crystal & space group & theory & ΔH_f [eV/atom] \\
\hline
Pb4SSe2Te & R3m & PET-MAD-S 1.6 (machine-learned potential) & -0.64 \\
AlB5N5As & P-6m2 & rev-vdW-DF2 & 1.30 \\